With HSE06, we obtain for a substitutional copper impurity at the hafnium site in monoclinic HfO4Zr in Pc (polar orthorhombic phase, Hf and Zr in alternate (001) planes, charge +2, spin 3/2, about C1 symmetry, nucleus: Zr with 7 O at 2.02 to 2.27 Å, 4.8 Å from the atom with the most spin) (remark: not checked against measurements; a lower, rearranged state exists) a ⁹¹Zr quadrupole coupling constant C_Q of -36.6 MHz and a quadrupole asymmetry parameter of 0.79. With r²SCAN on HSE06 geometries, we obtain for the nitrogen-vacancy pair (N_O–V_O) in monoclinic O2Zr in P21/c (charge 0, spin 1/2, on the O site with 4 Zr at a mean 2.21 Å and the O site with 3 Zr at a mean 2.09 Å, about C1 symmetry, nucleus: Zr with 5 O at 2.09 to 2.18 Å and 1 N at 2.12 Å, 4.14 Å from the atom with the most spin) (remark: not checked against measurements) a ⁹¹Zr quadrupole coupling constant C_Q of -62.9 MHz. With r²SCAN on HSE06 geometries, we obtain for a silicon-site vacancy in zircon-type O4SiZr (charge -1, spin 1/2, about C1 symmetry, nucleus: Zr with 8 O at 1.95 to 2.37 Å, 4.3 Å from the atom with the most spin) (remark: the state is in doubt) a ⁹¹Zr quadrupole coupling constant C_Q of -43.9 MHz and a spin density integrated over the atom's Voronoi cell of 0.003 electrons. With HSE06, we obtain for a substitutional zirconium impurity at the silicon site in quartz (O2Si) in P3221 (charge -1, spin 1/2, about C2 symmetry, nucleus: Zr with 4 O at 2.00 to 2.02 Å, part of the defect and with the most spin) (remark: not checked against measurements; a lower, rearranged state exists) a ⁹¹Zr quadrupole coupling constant C_Q of -59.7 MHz and a quadrupole asymmetry parameter of 0.25.